Calculated properties

| Compound | Case | Functional | Remark | Result |
|---|---|---|---|---|
| otherwise hydrogen-terminated 4H-SiC(11-20) surface | band of the rock of SiH3 bonded to C (mixed with the motion of the slab's own bonds; the lower in wavenumber of 2 such; one mode per cell) at the reacting site after the step SiH4(g) → SiH3* + H* (at two bonded surface atoms (bare Si and bare C)), 1.1 nm² cell | r2SCAN+rVV10 | not checked against measurements; the product may have lower forms; less sure, as it couples to atoms that were held | IR intensity per cell with the field normal to the surface 0.8 km/mol |
| hydroxyl-terminated α-Al2O3(0001) (15.3 μ-OH/nm²) | band of the bend of OH bonded to two Al (mixed with the rock of CH3 bonded to Si; the lower in wavenumber of 2 such; 3 modes per cell) at the reacting site before the step O-SiMe3* + ZnEt2 → O-ZnEt* + SiMe3Et (earlier: SiMe3(NMe2) binds at O-H and loses NMe2 as HNMe2), 1.4 nm² cell | r2SCAN+rVV10 | not checked against measurements | IR intensity per cell with the field normal to the surface 21 km/mol |
| α-cristobalite SiO2(101) with a single-silanol density of 4.9 nm⁻² | band of the bend of OH bonded to Hf and Si (one mode per cell) at the reacting site after the step O-HfCl3* + glycol → O-HfCl2(OCH2CH2OH)* + HCl (earlier: HfCl4 binds at O-H and loses Cl as HCl), 1.6 nm² cell | r2SCAN+rVV10 | not checked against measurements; the product may have lower forms | IR intensity per cell with the field normal to the surface 310 km/mol |
| adsorbate-free Rh(111) | band of the Rh-N stretch of NH2 bonded to N and Rh (mixed with the skeletal bend at NH bonded to N and two Rh; one mode per cell) at the reacting site after the step N2H4 → NHNH2* + H* (N2H4 dissociates at a bond to H), 1.0 nm² cell | rev-vdW-DF2 | not checked against measurements; the product may have lower forms | IR intensity per cell with the field normal to the surface 0.2 km/mol |
| (0001)-oriented β-Si3N4 with 6.0 OH and 6.0 NH surface species per nm² | band of the bend of OH bonded to Si (mixed with the Si-O stretch of OH bonded to Si; the lower in wavenumber of 2 such; one mode per cell) at the reacting site after the step O-H* + HfCl4 → O-HfCl3* + HCl, 1.5 nm² cell | DFT-PBEsol | not checked against measurements; the product may have lower forms | IR intensity per cell with the field normal to the surface 23 km/mol |
| H–Si(100)(2×1) with one Si–H bond per dimer atom | band of the scissor of CH2 bonded to C and N (mixed with the antisymmetric deformation of CH3 bonded to C; 3 modes per cell) at the reacting site after the step Si-H* + Hf(NEt2)4 → Si-Hf(NEt2)3* + HNEt2, 1.2 nm² cell | DFT-PBEsol | not checked against measurements; the product may have lower forms; rough, from few k-points | total in-plane IR intensity per cell (both components added) 9.4 km/mol |
| hydroxylated (0001) surface of hexagonal La2O3 with 10.0 OH groups per square nanometer | band of the bend of OH bonded to three La (mixed with the bend of OH bonded to Hf and two La; the 3rd highest in wavenumber of 3 such; 6 modes per cell) at the reacting site after the step O-H* + HfCl4 → O-HfCl3* + HCl, 1.2 nm² cell | r2SCAN+rVV10 | not checked against measurements; one of several forms of this termination; the product may have lower forms; less sure, as it couples to atoms that were held | IR intensity per cell with the field normal to the surface 7.0 km/mol |
| AlN(10-10) with NH2 and H coadsorbed one per site on all first-layer Al and N atoms respectively | band of the antisymmetric Al-N stretch of NH bonded to three Al (one mode per cell) at the reacting site after the step N-H* + HfCl4 → N-HfCl3* + HCl, 0.9 nm² cell | HSE06-D3(BJ) | not checked against measurements; this method's intensities are noisy here, and weak ones by twofold or more; the product may have lower forms; less sure, as it couples to atoms that were held | IR intensity per cell with the field normal to the surface 0.2 km/mol |
| a-InGaZnO4 terminated by OH at an areal density of 6.9 nm⁻² | band of the O-H stretch of OH bonded to Ga and Zn (one mode per cell) at the reacting site after the step O-H* + O-AlCl2* → (O)2AlCl* + HCl (earlier: AlCl3 monomer binds at O-H and loses Cl as HCl), 1.2 nm² cell | r2SCAN+rVV10 | not checked against measurements; one small patch, and a learned potential made the glass; other bonds also changed, which the equation doesn't show; the product may have lower forms | IR intensity per cell with the field normal to the surface 6.5 km/mol |
| Ge(110) surface with all other sites capped by H | band of the antisymmetric deformation of SiH3 bonded to Ge (2 modes per cell) at the reacting site after the step SiH4(g) → SiH3* + H* (at two bonded surface atoms (bare Ge and bare Ge)), 1.4 nm² cell | r2SCAN+rVV10 | not checked against measurements; the product may have lower forms | IR intensity per cell with the field normal to the surface 3.7 km/mol |
| hydroxylated m-HfO2(-111) with 2.3 terminal and 2.3 bridging OH groups per nm² | band of the bend of CH bonded to two C and Ru (the 4th highest in wavenumber of 4 such; 6 modes per cell) at the reacting site after the step O-H* + Ru(EtCp)(dmpd) → O-Ru(EtCp)* + Hdmpd (dmpd = 2,4-dimethylpentadienyl), 1.3 nm² cell | DFT-PBEsol | not checked against measurements; the product may have lower forms | IR intensity per cell with the field normal to the surface 18 km/mol |
| adsorbate-free Mo(110) | band of the Pt-C stretch of CH3 bonded to Pt (mixed with the Pt-C stretch of CH3 bonded to two Mo and Pt; one mode per cell) at the reacting site after the step Pt(MeCp)Me3 → Pt(MeCp)Me2* + Me*, 1.1 nm² cell | DFT-PBEsol | not checked against measurements; other bonds also changed, which the equation doesn't show; the product may have lower forms | IR intensity per cell with the field normal to the surface 2.0 km/mol |
| adsorbate-free Ir(111) | band of the symmetric N-C stretch of CH3 bonded to N (4 modes per cell) at the reacting site after the step Ti(NMe2)4 → Ti(NMe2)3* + NMe2*, 1.0 nm² cell | r2SCAN+rVV10 | not checked against measurements; the product may have lower forms | IR intensity per cell with the field normal to the surface 51 km/mol |
| uncovered MgO(100) | band of the C-H stretch of CH3 bonded to N (the 3rd highest in wavenumber of 3 such; 2 modes per cell) at the reacting site after the step SiMe3(NMe2) → SiMe3* + NMe2*, 1.4 nm² cell | rev-vdW-DF2 | not checked against measurements; the product may have lower forms | IR intensity per cell with the field normal to the surface 57 km/mol |
| adsorbate-free Ru(0001) | band of the antisymmetric deformation of CH3 bonded to Ga (4 modes per cell) at the reacting site after the step GaMe3 → GaMe2* + Me*, 1.0 nm² cell | rev-vdW-DF2 | not checked against measurements; the product may have lower forms | IR intensity per cell with the field normal to the surface 0.2 km/mol |